We ran HSE06 on a Zn dopant on an Al site complexed with a Si dopant on an Al site (ZnAl–SiAl) in alpha-Al₂O₃ in R3̄c (charge +1, spin 1/2, about C1 symmetry, nucleus: O with 3 Al at 1.84 to 1.95 Å and 1 Zn at 1.92 Å, 2.7 Å from the atom with the most spin) and found that its p-orbital spin population in the atom's PAW sphere is 0.142 electrons.
We ran r²SCAN on an O atom (bonded to 3 Ga; 3.14 Å from the defect) at interstitial H (charge +1; as a hydroxyl; nearest metals Ga at 2.3 Å, Ga at 2.6 Å, Ga at 2.7 Å, Ga at 2.7 Å and Ga at 2.9 Å) in amorphous-phase Ga₂O₃ (remark: not checked against measurements; a learned potential made the glass; without the cell's charged background, about 0.2 eV higher per unit of positive charge; with the core hole its sign may differ) and found that its initial-state contribution to the O 1s binding energy shift from the average over O atoms in the defect-free film is 0.13 eV and its initial-state O 1s core-level shift (CLS) from the same atom's binding energy in the pristine structure is 0.12 eV.
When a C dopant on a N site complexed with a C dopant on a N site (CN–CN) in sinoite (Si₂N₂O) (charge 0, spin 1, about C1 symmetry) is calculated with PBEsol on HSE06 geometries (remark: such values missed their lab check; not corrected for spin contamination), the spin-spin contribution to the zero-field splitting D is 2783 MHz and the absolute value of the rhombic ZFS parameter E (spin-spin part) is 533 MHz.
When interstitial H complexed with interstitial H (Hᵢ–Hᵢ) in cubic Y₂O₃ in Ia3̄ (charge +1, spin 1/2, about C1 symmetry, nucleus: H with 1 O at 0.99 Å and 3 Y at 2.33 to 2.68 Å, part of the defect, 4.67 Å from the atom with the most spin) is calculated with DD-PBE0 on HSE06 geometries (remark: this charge is never the stable one), the isotropic ¹H HFCC a_iso is -0.06 MHz, the electron–nuclear dipolar coupling A_dip of ¹H (A∥ = A_iso + 2A_dip) is 0.71 MHz and the spin-up minus spin-down electron count in the atom's Voronoi cell is 0.000 electrons.
When an O atom (bonded to 2 Ga and 1 Zn; 2.77 Å from the defect) at an O vacancy holding two H (charge 0; as two H on metals; the missing O was bonded to 3 Ga; nearest metals Ga at 1.9 Å, Ga at 2.1 Å, Ga at 2.6 Å, Ga at 3.0 Å and Ga at 3.4 Å) in amorphous Ga-Zn-O with Ga:Zn = 5:1 is calculated with HSE06 on r²SCAN geometries (remark: such values missed their lab check; a learned potential made the glass; the sign means little, as η is near 1), the C_Q (e²qQ/h) of ¹⁷O is -5.49 MHz.
We ran r²SCAN on an O atom (bonded to 2 In and 1 Ga; to 2 In, 1 Ga and 1 Zn without the defect; 3.06 Å from the defect) at an O vacancy (charge +2; the missing O was bonded to 1 In and 2 Ga; nearest metals Ga at 2.2 Å, In at 2.2 Å, Ga at 2.8 Å, Zn at 3.0 Å and In at 3.1 Å) in non-crystalline In–Ga–Zn oxide with [In]:[Ga]:[Zn] = 2:3:1 (remark: such values missed their lab check; a learned potential made the glass) and found that its C_Q (e²qQ/h) of ¹⁷O is 4.16 MHz and its quadrupolar asymmetry is 0.86.
We ran PBEsol ΔSCF on r²SCAN+rVV10 geometries on a surface Hf atom (bonded to 6 O and N, and to F of the adsorbate; 1.4 Å below the adsorbate-free surface's top heavy atom) beside reacted XeF2 (split into Xe (with no bond to the surface) and 2 × F (on Hf)) on aminated (001) surface of monoclinic HfO₂ with 3.8 bridging NH₂ and 3.8 bridging OH groups per nm² (coverage 0.95 per nm²) (remark: its lab check passed, but had no case like this; the surface is metastable, as it has a lower form; its calibration, in a metal, may not carry over; other products may be lower; less sure for a transition metal in a compound) and found that its Hf 4f7/2 core-level binding energy (CLBE, from the surface's pre-adsorption vacuum level, aligned to one measured peak) is 20.62 eV.
When substitutional Hf on the W site in amorphous Ru₄₆W₂₈N₂₆ (mean over sites) is calculated with PBEsol on r²SCAN geometries (remark: not checked against measurements; a learned potential made the glass; only 2 sites gave a value; sites were chosen for an easy hop of the host's atom), the binding energy of the solute–V_W pair at neighbouring sites (positive = bound) is -0.18 eV, the migration barrier into a neighboring W vacancy is 0.81 eV and the Q − Q_self for the vacancy hop, with W as the self-diffusing atom (barrier difference less binding) is -0.30 eV.
When the reaction Ni(CH2CHCH2)(Cp)* → Ni(cyclo[CCHCHCHCH])(CH2CHCH2)* + H* on Ni-terminated δ-Ni2Si(100) (axes b < a < c) precovered with 1.9 CH2CHCH2 per nm² (1.05 nm² cell) is calculated with harmonic transition-state theory on r²SCAN+rVV10//rev-vdW-DF2 (remark: the same calculation in rev-vdW-DF2 missed its lab check on clean surfaces' barriers; the barrier may be too high, as the path starts above the reactants' lowest state; may be too fast, as any rise to the separated fragments isn't counted), the log10 of the reactive sticking probability at 300 °C, assuming no blocking by the layer is 0.0.
When the aqueous scission of the tin–oxygen bond in SnF₃-OSn(OH)₃ (a molecular model for SnO₂) by HF in the presence of H₃O⁺ (3 further explicit waters, etchant at 1 mol/L, its parts already together, a path on which the metal first binds the new group) is calculated with ωB97M-V/SMD//B3LYP-D4 (remark: this method missed its lab check; includes the metal's uptake of water; the metal may hold too few waters; forms with a further bridge, which can be much lower, were left out), the electronic energy of the pre-reaction complex with respect to the separated reactants is -261.7 kJ/mol, the electronic energy change from the isolated reactants to the first TS (tin–fluorine bond formation and hydrogen transfer) is -204.2 kJ/mol, the electronic energy change from separated reactants to the intermediate in which the metal has gained a ligand other than water and the bond is still intact is -295.9 kJ/mol and the electronic energy of TS2 (Sn-O bond cleavage) relative to the separated reactants is -226.7 kJ/mol.
When the reaction Ru(PF3)5* → Ru(PF3)4* + PF3* on Ru(0001) precovered with 5.0 O per nm² (1.59 nm² cell) is calculated with RPBE//rev-vdW-DF2 (remark: the barrier may be too high, as the path starts above the reactants' lowest state; further bonds break past the saddle), the transition-state energy relative to the gas-phase reactant is 3.67 eV.
We ran r²SCAN ΔSCF on an O atom (neighbours Ga at 1.89 Å (which has 4 O), In at 2.17 Å (6 O), In at 2.20 Å (6 O), In at 2.29 Å (5 O)) in non-crystalline In–Ga–Zn oxide with [In]:[Ga]:[Zn] = 3:1:1 (defect-free, quenched sample 6) (remark: not checked against measurements; a learned potential made the glass) and found that its E_B(O 1s) − ⟨E_B(O 1s, defect-free film)⟩ is -0.02 eV.
When an In dopant on a Zn site (InZn) in ZnTe (charge +1) is calculated with HSE06, the onsite force constant Φ_ii of the indium atom along any direction is 7.7 eV/Å².
When the recoil ejection of SiI from the surface of I-substituted H:Si(100)-(2×1) (1.7 I/nm² replacing H, originally one H per dimer atom) (kick along the outward normal to the group SiI as a whole, which has 3 Si-Si bonds to the surface and whose Si lies 2.28 Å below the highest atom, 1.18 nm² cell at 0 K, one trajectory after a recoil of 31.24 eV, the departing fragment being the kicked atoms with any ligands that hung on them, less any that have broken away) is calculated with r²SCAN molecular dynamics, the restoring force on the departing fragment at 8.52 fs is 3.33 eV/Å, the restoring force on the departing fragment at 17.23 fs is 4.50 eV/Å, the restoring force on the departing fragment at 26.05 fs is 3.39 eV/Å, the restoring force on the departing fragment at 34.98 fs is 2.35 eV/Å, the restoring force on the departing fragment at 44.05 fs is 1.90 eV/Å and the restoring force on the departing fragment at 53.26 fs is 1.74 eV/Å.
We ran r²SCAN on a Zn atom (bonded to 4 O; 2.90 Å from the defect) at interstitial H (charge -1; as a hydroxyl; nearest metals Ga at 2.3 Å, Zn at 2.4 Å, Ga at 2.5 Å, Ga at 2.5 Å and Zn at 2.7 Å) in amorphous Ga-Zn oxide (Ga:Zn = 2:1) (remark: not checked against measurements; a learned potential made the glass; metals trap two of the electrons; includes a lasting rearrangement of the glass; without the cell's charged background, about 0.2 eV higher per unit of positive charge; with the core hole its sign may differ) and found that its initial-state contribution to the Zn 1s binding energy shift from the average over Zn atoms in the defect-free film is 0.21 eV and its initial-state Zn 1s core-level shift (CLS) from the same atom's binding energy in the pristine structure is 0.39 eV.
We ran LAK on r²SCAN geometries on a Zn atom (with a share of the trapped electrons; neighbours O at 2.05, 2.14 and 2.26 Å; nearest metal Zn at 2.42 Å; 4.21 Å from the defect) at an O vacancy holding one H (charge -1; as H on metal; the missing O was bonded to 1 Ga and 2 Zn; nearest metals Ga at 1.7 Å, Zn at 2.0 Å, Zn at 2.3 Å, Zn at 2.8 Å and Ga at 3.6 Å) in amorphous Ga-Zn oxide (Ga:Zn = 1:1) (remark: such values missed their lab check; a learned potential made the glass; it may ionize in a larger cell; metals trap two of the electrons) and found that its ⁶⁷Zn quadrupolar coupling constant C_Q is 26.6 MHz and its quadrupolar asymmetry is 0.72.
We ran r²SCAN on a Zr dopant on a La site complexed with an Al dopant on a La site (ZrLa–AlLa) in hexagonal La₂O₃ (charge +1, C1 but nearly Cs symmetry, local vibrational mode: the 3rd highest of 4 found about its light atoms) and found that its kinetic energy distribution (KED) fraction for the Al atom in the defect is 0.39, its fraction of the mode's kinetic energy on an O atom 1.81 Å from the defect's Al (larger fraction of 2 such atoms) is 0.36, its KE(O)/KE(mode) for O at 1.81 Å from defect Al (lower ratio of 2 such atoms) is 0.17 and its vibration angle of the defect's Al atom with respect to the c-axis is 85 deg.
We ran ωB97M-V/SMD//B3LYP-D4 on the intermediate that forms as HF cleaves the W–O bond of an aqueous WO₂(OH)-OWO₂OH cluster representing WO₃ (4 further explicit waters, etchant at 1 mol/L, a path on which the metal first binds the new group; at this point: with the bond whole and a new group other than water on the metal) and found that its W-O WBO (bond to leaving group) is 0.85, its net atomic charge of the tungsten centre from intrinsic atomic orbitals is 2.10 e, its leaving O atom charge (IAO) is -0.83 e and its WBI of the newly formed W–F bond is 0.57.
We ran LAK + Landauer transport on Mo at the Σ3(111)[11̄0] coherent twin boundary in fcc Rh (substituting for Rh, 3.2 solute atoms per nm²) (remark: the same calculation in r2SCAN missed its lab check on pure metals' clean boundaries; may not be converged) and found that its RA_doped − RA_clean is 0.14 fΩ m², its specific resistance is 0.207 fΩ m², its mean reflection coefficient for electrons is 31.7 % and its conductance per area from the Landauer formula is 1.527 ×10¹⁵ S/m².
We ran HSE06-D3(BJ)//r²SCAN+rVV10 on the reaction H2S(g) → SH* + H* (dissociative adsorption) at two atoms of one trimer (bare As and bare As) on bare (111)B face of GaAs reconstructed with 2×2 periodicity (1.66 nm² cell) (remark: not checked against measurements) and found that its adsorption energy before reaction (negative if bound) is -0.33 eV.
We ran harmonic transition-state theory on optB88-vdW//rev-vdW-DF2 on C₂H₂* dissociation to 2 CH* on Ir(100) (remark: the same calculation in rev-vdW-DF2 missed its lab check on barriers) and found that its log₁₀ of the forward rate constant k_f (s⁻¹) at 200 °C is 0.4, its log₁₀ of the forward rate constant k_f (s⁻¹) at 300 °C is 2.7, its log₁₀ of the forward rate constant k_f (s⁻¹) at 400 °C is 4.3, its lg(k_rev/s⁻¹) at 300 °C, site-normalised, unit coverages is -1.1 and its log10 of the reaction probability per incident gas molecule at 300 °C is 0.0.
We ran HSE06 ΔSCF on r²SCAN+rVV10 geometries on a C atom (bonded to 2 F and 2 C; one of 4 alike) of intact adsorbed octafluorocyclobutane on bare AlN(10-10) (coverage 1.08 per nm²) (remark: not checked against measurements; less sure, as electrons probably drifted into a level that the hole pulls down) and found that its core-level C 1s binding-energy shift (relative to C bonded to 2 F and 2 C in gaseous C4F8) is -0.62 eV.
We ran r²SCAN on C at a vacancy trap on the Zr sublattice of ZrB₂ in P6/mmm (C next to 3 B, host B displaced off the lattice sites) and found that its minimum C-B distance is 1.72 Å, its d(C–V_B) with the vacancy at the nearest ideal B site is 0.01 Å and its shortest C–V_Zr distance is 2.5 Å.
We ran r²SCAN on CdTe in F4̄3m (in hydrostatic tension) (remark: past the first instability in r2SCAN) and found that its dilatation (V − V_0)/V_0 at mean linear strain ε_m = 12% is 40.5 %, its dilatation (V − V_0)/V_0 at mean linear strain ε_m = 14% is 48.2 %, its dilatation (V − V_0)/V_0 at mean linear strain ε_m = 16% is 56.1 %, its dilatation (V − V_0)/V_0 at mean linear strain ε_m = 18% is 64.3 % and its dilatation (V − V_0)/V_0 at mean linear strain ε_m = 20% is 72.8 %.